Relaxed structures from a DFT study of Re on Si's site at the Frank partial of interstitial type in Si (Fd-3m)

They can include metastable forms and reference structures, such as a clean host or a free molecule. Learned potentials proposed many of the starting structures, and made any amorphous part.

The defect in the dipole's cell (ReSi623), relaxed in r2SCAN:
624
Lattice="20.0514 -20.3168 -0.0005 20.2121 20.3168 -0.0013 0 0 15.3992" pbc="T T T"
Si 25.359 -12.388 0.021
Si 18.648 -9.758 0.018
Si 14.117 -9.164 0.002
Si 20.896 -9.008 0.039
Si 14.136 -6.773 0.042
Si 25.558 6.788 0.036
Si 18.798 9.018 0.038
Si 25.577 9.177 -0.001
Si 21.047 9.768 0.017
Si 14.334 12.401 0.02
Si 25.373 -10.043 0.059
Si 27.659 -9.513 0.102
Si 27.653 -7.129 0.118
Si 20.922 -6.657 0.079
Si 29.92 -6.548 0.13
Si 23.201 -5.967 0.1
Si 16.369 -5.899 0.067
Si 23.247 -3.591 0.139
Si 16.383 -3.519 0.118
Si 11.799 -2.816 0.12
Si 18.66 -2.738 0.128
Si 21.034 2.751 0.128
Re 27.88 2.829 0.123
Si 23.309 3.527 0.118
Si 16.45 3.603 0.14
Si 23.327 5.907 0.065
Si 16.494 5.98 0.1
Si 9.775 6.564 0.132
Si 18.774 6.667 0.078
Si 12.041 7.144 0.119
Si 12.036 9.527 0.102
Si 14.322 10.057 0.059
Si 29.933 -4.151 0.177
Si 25.531 -2.874 0.165
Si 18.711 -0.366 0.192
Si 20.986 0.378 0.192
Si 14.164 2.894 0.167
Si 9.758 4.165 0.177
Si 25.527 -0.45 0.274
Si 14.174 0.473 0.279
Si 11.914 -0.297 0.425
Si 27.785 0.375 0.44
Si 8.301 -1.342 1.472
Si 31.378 1.363 1.468
Si 6.014 -1.136 1.597
Si 33.73 -1.111 1.649
Si 33.665 1.152 1.602
Si 35.84 -1.945 1.737
Si 5.956 1.126 1.659
Si 3.846 1.959 1.74
Si 37.81 1.98 1.731
Si 22.088 18.348 1.731
Si 19.94 19.159 1.748
Si 19.746 -19.146 1.751
Si 17.56 -15.995 1.834
Si 6.385 -4.771 1.838
Si 8.503 -3.639 1.839
Si 31.167 3.663 1.817
Si 33.299 4.777 1.836
Si 22.131 16.007 1.833
Si 24.118 -16.058 1.87
Si 19.755 -15.202 1.854
Si 13.078 -13.212 1.864
Si 26.442 -13.247 1.945
Si 19.753 -12.871 1.897
Si 15.26 -12.235 1.886
Si 21.988 -12.142 1.919
Si 15.272 -9.877 1.925
Si 10.807 -9.578 1.888
Si 17.5 -9.019 1.946
Si 10.856 -7.199 1.887
Si 33.328 -4.728 1.897
Si 35.626 -4.247 1.867
Si 6.363 4.743 1.899
Si 28.836 7.207 1.875
Si 22.195 9.028 1.945
Si 28.888 9.586 1.887
Si 24.423 9.886 1.922
Si 17.705 12.153 1.918
Si 24.431 12.243 1.885
Si 19.94 12.882 1.895
Si 26.614 13.22 1.864
Si 13.252 13.262 1.945
Si 19.936 15.213 1.852
Si 28.739 -10.434 2.031
Si 22.009 -9.806 1.961
Si 24.285 -9.178 1.986
Si 30.999 -7.488 2.04
Si 24.307 -6.815 2.021
Si 17.518 -6.657 1.988
Si 26.587 -6.193 2.046
Si 12.977 -6.035 1.97
Si 19.78 -5.882 2.007
Si 12.967 -3.598 2.035
Si 19.813 -3.518 2.049
Si 15.227 -2.738 2.05
Si 19.88 3.527 2.049
Si 26.727 3.579 2.003
Si 19.915 5.891 2.007
Si 26.717 6.046 1.955
Si 13.107 6.208 2.047
Si 22.178 6.665 1.986
Si 15.388 6.827 2.021
Si 8.695 7.501 2.041
Si 15.409 9.191 1.985
Si 17.685 9.817 1.96
Si 10.956 10.448 2.031
Si 26.624 -3.786 2.08
Si 28.904 -3.148 2.143
Si 22.1 -2.787 2.066
Si 22.127 -0.411 2.124
Si 17.57 0.421 2.124
Si 24.451 2.745 2.056
Si 17.593 2.798 2.068
Si 10.791 3.157 2.136
Si 13.07 3.801 2.083
Si 15.303 -0.342 2.176
Si 24.39 0.353 2.173
Si 28.811 -0.717 2.413
Si 10.877 0.718 2.424
Si 8.827 -0.071 3.334
Si 30.858 0.085 3.329
Si 5.037 -1.928 3.545
Si 34.651 1.94 3.544
Si 32.534 -1.578 3.573
Si 2.881 -1.158 3.646
Si 36.805 1.172 3.648
Si 7.156 1.596 3.578
Si 20.76 -18.341 3.68
Si 36.841 -1.143 3.66
Si 2.847 1.156 3.665
Si 34.509 4.231 3.75
Si 18.928 18.352 3.678
Si 20.832 -15.999 3.774
Si 23.049 -15.259 3.797
Si 16.466 -15.23 3.766
Si 16.429 -12.908 3.807
Si 23.078 -12.945 3.841
Si 18.642 -12.099 3.826
Si 11.953 -10.238 3.814
Si 9.707 -6.545 3.801
Si 5.182 -4.218 3.754
Si 9.728 -4.153 3.787
Si 32.249 -3.867 3.818
Si 7.444 3.883 3.82
Si 29.962 4.163 3.778
Si 29.98 6.553 3.794
Si 32.116 7.714 3.791
Si 25.579 9.176 3.849
Si 27.74 10.245 3.812
Si 21.051 12.109 3.824
Si 27.785 12.61 3.793
Si 23.263 12.918 3.806
Si 16.616 12.957 3.84
Si 23.226 15.24 3.764
Si 16.644 15.271 3.795
Si 18.861 16.01 3.772
Si 25.359 -12.388 3.871
Si 25.373 -10.044 3.909
Si 18.648 -9.758 3.868
Si 14.114 -9.169 3.852
Si 20.897 -9.008 3.889
Si 14.133 -6.776 3.891
Si 20.922 -6.657 3.929
Si 23.201 -5.967 3.95
Si 16.367 -5.901 3.917
Si 23.327 5.907 3.915
Si 16.494 5.98 3.95
Si 18.773 6.668 3.928
Si 25.563 6.782 3.885
Si 18.798 9.019 3.888
Si 21.047 9.768 3.866
Si 14.322 10.057 3.908
Si 14.335 12.401 3.87
Si 27.658 -9.513 3.952
Si 27.654 -7.13 3.968
Si 29.922 -6.553 3.983
Si 29.936 -4.157 4.029
Si 23.245 -3.59 3.989
Si 16.382 -3.52 3.968
Si 25.532 -2.879 4.016
Si 11.799 -2.816 3.969
Si 18.659 -2.739 3.978
Si 18.709 -0.367 4.042
Si 20.984 0.377 4.04
Si 21.027 2.75 3.982
Si 27.896 2.824 3.966
Si 14.163 2.894 4.017
Si 23.301 3.527 3.972
Si 16.449 3.603 3.99
Si 9.758 4.165 4.027
Si 9.775 6.564 3.981
Si 12.041 7.144 3.969
Si 12.036 9.527 3.952
Si 25.525 -0.457 4.125
Si 14.174 0.472 4.129
Si 11.913 -0.297 4.275
Si 27.79 0.307 4.272
Si 8.301 -1.342 5.321
Si 31.386 1.355 5.316
Si 6.014 -1.136 5.447
Si 33.673 1.151 5.449
Si 33.736 -1.112 5.501
Si 5.955 1.126 5.509
Si 19.748 -19.146 5.602
Si 35.844 -1.946 5.588
Si 3.846 1.959 5.59
Si 37.813 1.98 5.582
Si 22.088 18.348 5.581
Si 19.94 19.158 5.598
Si 24.119 -16.058 5.719
Si 17.564 -15.995 5.684
Si 19.758 -15.202 5.704
Si 13.078 -13.21 5.714
Si 19.754 -12.871 5.747
Si 15.261 -12.234 5.736
Si 10.807 -9.58 5.738
Si 10.856 -7.199 5.737
Si 6.385 -4.771 5.688
Si 33.329 -4.729 5.746
Si 35.627 -4.248 5.717
Si 8.503 -3.639 5.688
Si 31.185 3.653 5.68
Si 6.364 4.743 5.748
Si 33.306 4.78 5.685
Si 28.837 7.207 5.732
Si 28.885 9.587 5.738
Si 24.43 12.243 5.734
Si 19.94 12.882 5.745
Si 26.613 13.22 5.713
Si 19.937 15.213 5.701
Si 22.131 16.007 5.683
Si 26.442 -13.247 5.795
Si 21.989 -12.141 5.769
Si 15.272 -9.876 5.774
Si 22.01 -9.806 5.811
Si 24.286 -9.178 5.836
Si 17.5 -9.019 5.796
Si 17.518 -6.657 5.838
Si 12.977 -6.036 5.819
Si 26.716 6.042 5.816
Si 22.178 6.666 5.835
Si 22.194 9.028 5.794
Si 15.409 9.19 5.835
Si 17.685 9.817 5.81
Si 24.423 9.885 5.772
Si 17.705 12.153 5.768
Si 13.253 13.261 5.795
Si 28.739 -10.435 5.88
Si 31 -7.49 5.891
Si 24.308 -6.814 5.871
Si 26.588 -6.195 5.897
Si 19.78 -5.881 5.857
Si 26.624 -3.787 5.932
Si 12.967 -3.598 5.885
Si 19.813 -3.517 5.899
Si 22.101 -2.785 5.917
Si 15.226 -2.738 5.899
Si 24.466 2.749 5.899
Si 17.59 2.798 5.919
Si 19.876 3.528 5.901
Si 26.729 3.604 5.885
Si 13.069 3.801 5.932
Si 19.914 5.892 5.857
Si 13.107 6.208 5.897
Si 15.387 6.827 5.871
Si 8.695 7.501 5.891
Si 10.957 10.446 5.881
Si 28.904 -3.145 5.988
Si 22.126 -0.409 5.973
Si 15.302 -0.342 6.026
Si 17.568 0.421 5.974
Si 24.393 0.353 6.024
Si 10.79 3.157 5.986
Si 28.812 -0.708 6.273
Si 10.877 0.718 6.274
Si 8.827 -0.072 7.184
Si 30.863 0.087 7.182
Si 5.037 -1.928 7.394
Si 32.535 -1.581 7.422
Si 7.156 1.596 7.428
Si 34.651 1.94 7.396
Si 20.76 -18.341 7.531
Si 2.881 -1.159 7.497
Si 36.843 -1.143 7.512
Si 2.847 1.155 7.515
Si 36.806 1.172 7.497
Si 18.929 18.352 7.529
Si 20.835 -15.999 7.623
Si 23.051 -15.259 7.647
Si 16.468 -15.229 7.614
Si 5.182 -4.217 7.604
Si 9.727 -4.154 7.636
Si 29.966 4.161 7.633
Si 34.511 4.231 7.601
Si 29.984 6.553 7.649
Si 32.119 7.715 7.643
Si 27.784 12.611 7.643
Si 23.226 15.24 7.613
Si 16.644 15.271 7.645
Si 18.862 16.01 7.622
Si 16.43 -12.907 7.657
Si 23.079 -12.945 7.691
Si 25.359 -12.388 7.721
Si 18.643 -12.099 7.675
Si 11.954 -10.237 7.666
Si 18.649 -9.758 7.717
Si 14.114 -9.168 7.702
Si 20.897 -9.007 7.739
Si 14.134 -6.776 7.741
Si 9.707 -6.545 7.651
Si 32.25 -3.869 7.668
Si 7.444 3.883 7.67
Si 25.562 6.783 7.739
Si 18.797 9.019 7.738
Si 25.579 9.177 7.7
Si 21.046 9.769 7.716
Si 27.739 10.246 7.664
Si 21.051 12.109 7.674
Si 14.335 12.4 7.72
Si 23.263 12.919 7.655
Si 16.616 12.956 7.69
Si 25.373 -10.043 7.758
Si 27.659 -9.514 7.802
Si 27.654 -7.13 7.818
Si 20.922 -6.656 7.779
Si 29.921 -6.551 7.83
Si 23.201 -5.967 7.8
Si 16.367 -5.9 7.766
Si 23.245 -3.591 7.84
Si 16.382 -3.52 7.817
Si 11.799 -2.816 7.819
Si 18.66 -2.738 7.828
Si 21.034 2.75 7.828
Si 27.892 2.827 7.822
Si 23.314 3.53 7.818
Si 16.446 3.604 7.84
Si 23.327 5.91 7.765
Si 16.493 5.98 7.799
Si 9.775 6.563 7.831
Si 18.773 6.668 7.778
Si 12.041 7.142 7.818
Si 12.037 9.525 7.802
Si 14.322 10.056 7.758
Si 29.936 -4.153 7.878
Si 25.531 -2.881 7.867
Si 18.709 -0.366 7.891
Si 20.985 0.378 7.891
Si 14.161 2.894 7.867
Si 9.757 4.165 7.877
Si 25.519 -0.459 7.979
Si 14.173 0.472 7.978
Si 11.913 -0.297 8.124
Si 27.781 0.306 8.13
Si 8.301 -1.342 9.171
Si 31.384 1.354 9.174
Si 6.014 -1.136 9.297
Si 33.672 1.151 9.3
Si 35.842 -1.946 9.438
Si 33.733 -1.113 9.353
Si 5.956 1.126 9.359
Si 3.846 1.959 9.44
Si 37.81 1.98 9.434
Si 22.088 18.348 9.432
Si 19.94 19.158 9.449
Si 19.746 -19.147 9.452
Si 17.566 -15.995 9.532
Si 6.385 -4.77 9.538
Si 8.503 -3.639 9.538
Si 31.187 3.652 9.539
Si 33.307 4.781 9.535
Si 22.132 16.007 9.533
Si 24.119 -16.058 9.57
Si 19.76 -15.202 9.552
Si 13.079 -13.209 9.566
Si 26.442 -13.248 9.645
Si 19.754 -12.87 9.596
Si 15.262 -12.233 9.585
Si 21.989 -12.141 9.619
Si 15.273 -9.875 9.624
Si 10.807 -9.578 9.589
Si 17.5 -9.018 9.645
Si 10.856 -7.199 9.586
Si 33.33 -4.729 9.596
Si 35.627 -4.248 9.567
Si 6.364 4.742 9.599
Si 28.838 7.209 9.586
Si 22.194 9.029 9.644
Si 28.885 9.588 9.588
Si 24.421 9.888 9.62
Si 17.705 12.153 9.618
Si 24.43 12.245 9.583
Si 19.94 12.882 9.595
Si 26.613 13.221 9.563
Si 13.253 13.26 9.644
Si 19.937 15.213 9.552
Si 28.739 -10.435 9.73
Si 22.01 -9.806 9.661
Si 24.286 -9.178 9.685
Si 31 -7.491 9.739
Si 24.308 -6.814 9.721
Si 17.519 -6.656 9.687
Si 26.588 -6.194 9.747
Si 12.977 -6.035 9.669
Si 19.78 -5.88 9.707
Si 12.967 -3.598 9.734
Si 19.813 -3.517 9.749
Si 15.226 -2.738 9.749
Si 19.877 3.528 9.747
Si 26.731 3.607 9.739
Si 19.914 5.892 9.706
Si 26.716 6.045 9.67
Si 13.107 6.208 9.747
Si 22.177 6.667 9.687
Si 15.387 6.827 9.721
Si 8.695 7.5 9.741
Si 15.409 9.191 9.685
Si 17.685 9.817 9.66
Si 10.957 10.446 9.729
Si 26.625 -3.787 9.784
Si 28.905 -3.143 9.837
Si 22.101 -2.785 9.768
Si 22.125 -0.408 9.824
Si 17.568 0.421 9.823
Si 17.591 2.798 9.766
Si 24.467 2.751 9.752
Si 10.79 3.157 9.836
Si 13.069 3.8 9.783
Si 15.302 -0.342 9.876
Si 24.391 0.355 9.878
Si 28.807 -0.706 10.137
Si 10.877 0.718 10.124
Si 8.827 -0.072 11.034
Si 30.858 0.088 11.04
Si 5.037 -1.928 11.244
Si 32.53 -1.58 11.273
Si 2.882 -1.159 11.346
Si 36.8 1.171 11.348
Si 7.156 1.596 11.278
Si 34.643 1.939 11.251
Si 20.76 -18.341 11.38
Si 36.84 -1.144 11.362
Si 2.847 1.155 11.365
Si 34.515 4.232 11.449
Si 18.927 18.352 11.378
Si 20.832 -15.999 11.474
Si 23.049 -15.259 11.497
Si 16.471 -15.229 11.462
Si 16.431 -12.906 11.506
Si 23.078 -12.945 11.541
Si 18.643 -12.098 11.524
Si 11.955 -10.235 11.516
Si 9.707 -6.544 11.501
Si 5.183 -4.218 11.454
Si 9.728 -4.153 11.486
Si 32.25 -3.869 11.517
Si 7.444 3.883 11.521
Si 29.966 4.165 11.487
Si 29.985 6.556 11.503
Si 32.119 7.717 11.494
Si 25.577 9.181 11.549
Si 27.739 10.247 11.514
Si 21.051 12.109 11.524
Si 27.784 12.612 11.493
Si 23.263 12.919 11.505
Si 16.616 12.957 11.54
Si 23.226 15.24 11.463
Si 16.643 15.271 11.495
Si 18.861 16.01 11.472
Si 25.358 -12.388 11.571
Si 25.373 -10.044 11.608
Si 18.649 -9.757 11.567
Si 14.115 -9.167 11.552
Si 20.897 -9.007 11.588
Si 14.134 -6.775 11.591
Si 20.923 -6.656 11.628
Si 23.202 -5.966 11.649
Si 16.368 -5.9 11.616
Si 23.327 5.91 11.615
Si 16.493 5.98 11.649
Si 18.773 6.668 11.628
Si 25.56 6.791 11.589
Si 18.798 9.019 11.588
Si 21.046 9.768 11.566
Si 14.322 10.056 11.608
Si 14.335 12.401 11.57
Si 27.658 -9.514 11.652
Si 27.653 -7.131 11.669
Si 29.921 -6.554 11.677
Si 29.936 -4.159 11.725
Si 23.246 -3.59 11.69
Si 16.382 -3.519 11.667
Si 25.532 -2.877 11.718
Si 11.799 -2.816 11.669
Si 18.66 -2.738 11.678
Si 18.709 -0.366 11.74
Si 20.983 0.378 11.742
Si 21.029 2.751 11.674
Si 27.896 2.831 11.68
Si 14.163 2.894 11.717
Si 23.304 3.53 11.666
Si 16.449 3.603 11.689
Si 9.758 4.165 11.727
Si 9.775 6.564 11.681
Si 12.041 7.144 11.669
Si 12.036 9.527 11.652
Si 25.519 -0.455 11.832
Si 14.174 0.472 11.828
Si 11.914 -0.297 11.974
Si 27.777 0.315 11.992
Si 8.301 -1.342 13.021
Si 31.37 1.362 13.031
Si 6.014 -1.136 13.147
Si 33.727 -1.115 13.205
Si 5.956 1.126 13.208
Si 33.658 1.148 13.154
Si 19.746 -19.146 13.301
Si 35.838 -1.946 13.288
Si 3.846 1.959 13.289
Si 37.81 1.98 13.282
Si 22.088 18.348 13.281
Si 19.94 19.158 13.298
Si 24.118 -16.058 13.419
Si 17.56 -15.995 13.384
Si 19.756 -15.202 13.403
Si 13.082 -13.206 13.415
Si 19.753 -12.871 13.446
Si 15.263 -12.231 13.435
Si 10.808 -9.575 13.44
Si 10.857 -7.197 13.436
Si 6.385 -4.771 13.388
Si 33.328 -4.728 13.447
Si 35.626 -4.248 13.417
Si 8.504 -3.639 13.388
Si 31.189 3.667 13.393
Si 6.363 4.743 13.449
Si 33.311 4.786 13.378
Si 28.837 7.214 13.438
Si 28.889 9.591 13.437
Si 24.43 12.244 13.433
Si 19.941 12.881 13.445
Si 26.613 13.22 13.414
Si 19.936 15.213 13.402
Si 22.131 16.006 13.383
Si 26.442 -13.247 13.495
Si 21.988 -12.142 13.469
Si 15.274 -9.874 13.474
Si 22.01 -9.806 13.51
Si 24.285 -9.178 13.535
Si 17.501 -9.018 13.495
Si 17.519 -6.656 13.537
Si 12.977 -6.034 13.519
Si 26.718 6.055 13.517
Si 22.177 6.666 13.537
Si 22.194 9.028 13.494
Si 15.409 9.191 13.535
Si 17.685 9.817 13.51
Si 24.422 9.888 13.471
Si 17.705 12.153 13.468
Si 13.252 13.261 13.494
Si 28.739 -10.435 13.58
Si 30.998 -7.488 13.589
Si 24.308 -6.815 13.571
Si 26.588 -6.193 13.596
Si 19.78 -5.88 13.557
Si 26.628 -3.786 13.633
Si 12.968 -3.597 13.584
Si 19.814 -3.517 13.599
Si 22.1 -2.785 13.618
Si 15.227 -2.737 13.599
Si 17.593 2.798 13.616
Si 24.459 2.751 13.597
Si 19.88 3.527 13.598
Si 26.736 3.595 13.623
Si 13.07 3.801 13.633
Si 19.914 5.891 13.555
Si 13.107 6.208 13.597
Si 15.388 6.827 13.571
Si 8.695 7.501 13.591
Si 10.956 10.448 13.58
Si 28.91 -3.145 13.679
Si 22.126 -0.408 13.673
Si 15.303 -0.341 13.726
Si 17.57 0.421 13.674
Si 24.388 0.358 13.729
Si 10.791 3.157 13.686
Si 28.782 -0.717 13.997
Si 10.878 0.718 13.974
Si 8.827 -0.071 14.884
Si 30.836 0.089 14.894
Si 5.037 -1.928 15.094
Si 32.52 -1.576 15.123
Si 7.156 1.596 15.127
Si 34.645 1.939 15.096
Si 20.76 -18.341 15.229
Si 2.882 -1.159 15.196
Si 36.84 -1.143 15.211
Si 2.846 1.155 15.214
Si 36.801 1.172 15.196
Si 18.927 18.353 15.227
Si 20.831 -15.999 15.324
Si 23.049 -15.259 15.347
Si 16.463 -15.23 15.315
Si 5.182 -4.218 15.303
Si 9.728 -4.153 15.336
Si 29.909 4.163 15.318
Si 34.504 4.231 15.3
Si 30.001 6.553 15.346
Si 32.122 7.725 15.341
Si 27.785 12.609 15.343
Si 23.226 15.24 15.314
Si 16.643 15.271 15.345
Si 18.861 16.01 15.322
Si 16.428 -12.908 15.357
Si 23.078 -12.945 15.391
Si 18.641 -12.099 15.375
Si 11.959 -10.231 15.365
Si 9.707 -6.545 15.351
Si 32.249 -3.867 15.368
Si 7.444 3.883 15.37
Si 27.74 10.244 15.363
Si 21.051 12.109 15.374
Si 23.264 12.918 15.355
Si 16.616 12.957 15.39
